r2SCAN predicts that an SnS-type monolayer of SnGeSSe (Ge and S above, Sn and Se below) (relaxed from a polar start) (remark: not checked against measurements) has an effective charge per metal atom averaged over the polar displacement of 4.0 e.
r2SCAN predicts that monolayer PbGeS₂ in the SnS structure, Ge and S on top, Pb and S at the bottom (structure relaxed starting from a polar configuration) (remark: not checked against measurements) has an effective charge per metal atom averaged over the polar displacement of 4.1 e.
PBEsol gives monolayer SiGeSe₂ in the SnS structure, Si and Se on top, Ge and Se at the bottom (structure relaxed starting from a polar configuration) (remark: not checked against measurements; another form is lower than the polar one) an effective charge per metal atom averaged over the polar displacement of 5.9 e.